First-principles data

crystal; space group; theory; energy separation between the two highest valence bands [eV]
anti-B-sesquioxide-type Mg3N2; C2/m; r²SCAN; 0.00